Calculated properties

Compound	Symmetry	Theory	Remark	Highest phonon wavenumber at q = 0 (without LO–TO splitting) [1/cm]	experiment
AuCu$_2$Zn intermetallic	Pmm2	PBEsol	without LO-TO splitting	218	-
CaPt$_2$GeSi	P4/nmm	PET-OMAD-S (machine-learned potential)	without LO-TO splitting	382	-
Ag$_4$CuIn$_3$ intermetallic	P3m1	SevenNet-0 (machine-learned potential)	without LO-TO splitting	179	-
Ni$_3$ZnAl$_2$ intermetallic	P4/mmm	PBEsol	without LO-TO splitting	350	-
InSeO₃F	P1̄	PBEsol	without LO-TO splitting	820	-
zirconium iridium arsenide (ZrIrAs)	P-6m2	PET-MAD-S 1.6 (machine-learned potential)	without LO-TO splitting	229	-
RuCo2Ni	R3m	PBEsol	without LO-TO splitting	279	-
hafnium tantalum silicide (Hf$_2$Ta$_3$Si$_4$)	P2$_1$/c	PET-MAD-S 1.6 (machine-learned potential)	without LO-TO splitting	448	-
yttrium niobium oxide (YNbO$_4$)	P2/c	MACE-MPA-0 (machine-learned potential)	without LO-TO splitting	756	YNbO4 (M fergusonite (monoclinic), C2/c): highest zone-centre phonon = 815 cm⁻¹ (powder, Raman-active modes only, Raman spectroscopy)
Sc2N	I41/amd	PET-OMAD-S (machine-learned potential)	without LO-TO splitting	468	-
Ni2Cu13	P-1	PET-OMat-S (machine-learned potential)	without LO-TO splitting	250	-
Li$_2$MnTeO$_6$	C2	SevenNet-0+D3(BJ) (machine-learned potential)	without LO-TO splitting	644	-
titanium ruthenium silicide (TiRu$_5$Si$_4$)	P4/mmm	PBEsol	without LO-TO splitting	466	-
Sr$_2$Ni$_3$ intermetallic	P-3m1	MACE-MPA-0 (machine-learned potential)	without LO-TO splitting	242	-
ordered In$_{0.8}$Ga$_{0.2}$P$_{0.2}$Sb$_{0.8}$	Cm	PBEsol	without LO-TO splitting	296	-
V3Cu2	I4/mmm	PBEsol	without LO-TO splitting	319	-
FePdNi$_4$ intermetallic	C2/m	PBEsol	without LO-TO splitting	283	-
yttrium nickel gallium silicide (Y$_3$NiGa$_3$Si$_2$)	P-62m	PET-OMat-S (machine-learned potential)	without LO-TO splitting	304	-
lithium calcium bromide (Li$_2$CaBr$_4$)	C2/m	PET-MAD-S 1.6+D3(BJ) (machine-learned potential)	without LO-TO splitting	359	-
Mo3Ag	Cmmm	EAM (force field)	without LO-TO splitting	268	-
Ta$_4$Nb$_5$ intermetallic	P-3m1	PBEsol	without LO-TO splitting	202	-
WFePt2	I4/mmm	EAM (force field)	without LO-TO splitting	214	-
LaNiGe	P4/nmm	MACE-MPA-0 (machine-learned potential)	without LO-TO splitting	167	-
RuPtP	F-43m	PET-MAD-S 1.6 (machine-learned potential)	without LO-TO splitting	303	-
Zr$_2$Ni$_3$Sn$_2$ intermetallic	R3m	PBEsol	without LO-TO splitting	213	-
hafnium palladium silicide (Hf$_2$PdSi$_2$)	C2/m	PET-OMat-S (machine-learned potential)	without LO-TO splitting	440	-
MnNi$_2$Cu intermetallic	I4/mmm	PET-OMat-S (machine-learned potential)	without LO-TO splitting	268	-
RuRh$_3$ intermetallic	I4/mmm	PBEsol	without LO-TO splitting	230	-
HfZr$_3$Nb intermetallic	P-1	PBEsol	without LO-TO splitting	173	-
Zr$_3$Au$_2$In intermetallic	P4/mmm	PET-OMAD-S (machine-learned potential)	without LO-TO splitting	185	-
La$_3$Co$_2$Si$_2$N$_3$	I4/mmm	PET-OMat-S (machine-learned potential)	without LO-TO splitting	721	-
YCu3P2	C2/m	PBEsol	without LO-TO splitting	347	-